Formula; Space group; System; Theory; Remark; Result
bare Ni(111); -; ordered monolayer of the phosphonic acid C7H9O3P (R-PO(OH)2 → RPO3H* + ½ H2, R = benzyl), 4.81 molecules per nm², 2 per cell; optB88-vdW on rev-vdW-DF2 geometries; "not checked against measurements; noisy by about 0.05 eV"; work function of the bare surface 5.39 eV
0.5 ML O(3-fold hollow)/Mo(110)-(2×1); -; Si atom (bonded to 4 O) of intact adsorbed Si(OEt)4, adsorbate coverage of 0.89 per nm²; PBEsol ΔSCF on r2SCAN+rVV10 geometries; "its lab check passed, but had no case like this; at best metastable, as a reacted form is lower"; Si 2p3/2 core-level binding energy relative to EF (calibrated against one experimental peak) 102.76 eV
beta-Ga2O3; C2/m; Si on Ga's site next to Zn on Ga's site, charge +1, spin 1/2, on the Ga site with 4 O at a mean 1.84 Å and the Ga site with 4 O at a mean 1.84 Å, about C1 symmetry, nucleus: Si with 4 O at 1.63 to 1.66 Å, part of the defect, 4.72 Å from the atom with the most spin; DD-PBE0 on HSE06 geometries; the isotropic part lacks core polarization; "²⁹Si Fermi contact term 0.16 MHz; silicon-29 dipolar hyperfine coupling constant (A∥ − A_iso)/2 -0.13 MHz"
α-quartz SiO2; -; C–K defect pair (C_{Si}–K_{i}), charge 0, spin 1/2, about C1 symmetry, nucleus: Si with 4 O at 1.59 to 1.64 Å, 2.74 Å from the atom with the most spin; DD-PBE0 on HSE06 geometries; -; spin-up minus spin-down electron count in the atom's Voronoi cell 0.003 electrons
oxidative addition of HCl to Ir(hfac)(CO)2 in the gas phase, giving IrH(hfac)Cl(CO)2; -; hfac: hexafluoroacetylacetonate; r2SCAN-D4//ωB97X-D3(BJ); the same calculation in ωB97M-V missed its lab check on transition metals' reaction enthalpies; enthalpy of reaction at 298 K -50.2 kJ mol⁻¹
bare monoclinic HfO2(-111); -; "band of the symmetric Hf-F stretch of F bonded to two Hf (mixed with the Hf-F stretch of F bonded to Hf and Mo; one mode per cell) at the reacting site after the step MoF6 → MoF5* + F*, 1.3 nm² cell"; GGA-PBEsol; "other bonds also changed, which the equation doesn't show; the product may have lower forms"; average length of the stretching bonds 2.122 Å
a parallel bilayer of CdI2-type ZnCl2 on GaS sliding from AbbA BcA to AbbA CaB stacking; -; sites lettered from the bottom, anions in capitals, strained to a common lattice; r2SCAN+rVV10; not checked against measurements; "a-axis lattice constant 3.559 Å; isotropic in-plane strain imposed on the GaS layer -0.49 %; biaxial strain of the CdI2-type ZnCl2 layer 0.92 %; change in the potential step ΔV = V(vacuum above) − V(vacuum below) 4.1 mV; switchable out-of-plane polarization P_2D (half the absolute change in dipole per area) 0.018 pC/m; interlayer binding energy (in AbbA BcA stacking) 13.71 meV/Å²"
cubic ordered In0.25Al0.75As; P-43m; Na in an interstitial position (Na_{i}), chemically ordered alloy; r²SCAN; -; Q_Bader(Na), q = +1 0.79 e
bare Cu(111) slab; -; one impact of a neutral 50 eV Ar atom, incidence angle 75° from the surface normal, impact parameters 1.68 and 0.98 Å to two top-layer Cu atoms, slab at 0 K, at peak force on the projectile; RPBE on r2SCAN geometries; "not checked against measurements; one trajectory, not a mean"; potential energy change ΔE_pot from the resting slab and far-off projectile 5.14 eV
a 6-layer stack of MoS2 in AbA BcB CaC BcB AbA BcB stacking; -; sites lettered from the bottom, anions in capitals; optB86b-vdW; "not checked against measurements; this method probably binds layers somewhat too strongly"; Eb per interface 25.23 meV/Å²
Y,Cl-codoped t-ZrO2 (P42/nmc) with 6.25% Y on the cation sublattice and 3.12% Cl on the anion sublattice; -; cell and ions relaxed to zero stress, single Zr30Y2O62Cl2 SQS cell; HSE06 on r2SCAN+rVV10 geometries; not checked against measurements; computed band gap Eg (counting any defect levels) 5.2 eV
a Ga dangling bond (backed by two Sb and one O) near the interface of Al2O3 on Ga-terminated GaSb(001); -; 0.0 Å into the GaSb from interface 1, the upper cation-terminated (001) face of GaSb against Al2O3; HSE; "one site in one model; this method failed its lab check on Si and SiC"; "thermodynamic transition level (+1/-1), energy below the conduction band edge of GaSb 0.19 eV; thermodynamic charge-state transition energy (+1/-1) measured from the valence band top of amorphous Al2O3 3.44 eV; Ec − E(+1/-1), amorphous Al2O3 1.99 eV"